DFT results

We ran r2SCAN+rVV10 on Lu₂Pt intermetallic (Pnma) and found that its total magnetic moment per atom is 0.00 Bohr magnetons per atom.

We ran r2SCAN+rVV10 on NdPtGa₃ intermetallic (I4̄m2) (remark: 4f moments left out) and found that its total magnetic moment per atom is 0.00 Bohr magnetons per atom.

We ran r2SCAN+rVV10 on yttrium mercury selenide (Y₃HgSe₂) (P3̄m1) and found that its total magnetic moment per atom is 0.00 Bohr magnetons per atom.

When Ti3CN2 (P-3m1) is calculated with DFT-r2SCAN, the total magnetic moment per atom is 0.00 Bohr magnetons per atom.

When lead palladium zirconium oxide (Pb₇PdZr₈O₂₄) (Cm) is calculated with B3LYP (remark: the magnetic order is undecided), the total magnetic moment per atom is 0.05 Bohr magnetons per atom.

We ran DFT-r2SCAN on lithium tantalum niobium oxide (Li₆₀Ta₁₁NbO₆₀) (C2/m) and found that its total magnetic moment per atom is 0.00 Bohr magnetons per atom.

We ran DFT-r2SCAN on LiWRu₂ intermetallic (Fm3̄m) and found that its total magnetic moment per atom is 0.00 Bohr magnetons per atom.

When SrAcBi₆ intermetallic (P4/mmm) is calculated with r2SCAN+rVV10, the total magnetic moment per atom is 0.00 Bohr magnetons per atom.

When LuY3In4(AsO4)8 (I-42m) is calculated with B3LYP, the total magnetic moment per atom is 0.00 Bohr magnetons per atom.

When Cs3Ta(O2)4 (I-42m) is calculated with r2SCAN+rVV10, the total magnetic moment per atom is 0.00 Bohr magnetons per atom.

When Er2Ir2Al (Immm) is calculated with DFT-r2SCAN (remark: 4f moments left out), the total magnetic moment per atom is 0.00 Bohr magnetons per atom.

When cerium gold antimonide (Ce₃Au₂Sb₃) (P6₃/mmc) is calculated with DFT-r2SCAN, the total magnetic moment per atom is 0.13 Bohr magnetons per atom.

We ran DFT-r2SCAN on CaSbO₃ (P2₁/c) and found that its total magnetic moment per atom is 0.00 Bohr magnetons per atom.

We ran DFT-r2SCAN on MoAl₅ intermetallic (P6₃22) and found that its total magnetic moment per atom is 0.00 Bohr magnetons per atom.

We ran DFT-r2SCAN on Rh₅AgZn₆ intermetallic (Immm) and found that its total magnetic moment per atom is 0.00 Bohr magnetons per atom.

We ran r2SCAN0 on BaHfSi₃O₉ (P6̄c2) and found that its total magnetic moment per atom is 0.00 Bohr magnetons per atom.

We ran DFT-r2SCAN on Pt₂Au intermetallic (P3̄m1) and found that its total magnetic moment per atom is 0.00 Bohr magnetons per atom.

When barium cobalt oxide (Ba₃Co₁₀O₁₇) (R3̄m) is calculated with r2SCAN+rVV10, the total magnetic moment per atom is 0.09 Bohr magnetons per atom.

When Sr2PdIn3 (Cm) is calculated with DFT-r2SCAN, the total magnetic moment per atom is 0.00 Bohr magnetons per atom.

When yttrium indium oxide (Y₆In₃O₂) (I4/mmm) is calculated with DFT-r2SCAN, the total magnetic moment per atom is 0.00 Bohr magnetons per atom.

When Y2ZrN3 (P-3m1) is calculated with DFT-PBEsol, the total magnetic moment per atom is 0.00 Bohr magnetons per atom.

We ran r2SCAN+rVV10 on PdSe (P42/m) and found that its total magnetic moment per atom is 0.00 Bohr magnetons per atom.

When V₆GaBi intermetallic (Pm3̄) is calculated with DFT-r2SCAN, the total magnetic moment per atom is 0.00 Bohr magnetons per atom.

We ran HSE06+D3 on Sn₂Sb₂Se₄S (P3̄m1) and found that its total magnetic moment per atom is 0.00 Bohr magnetons per atom.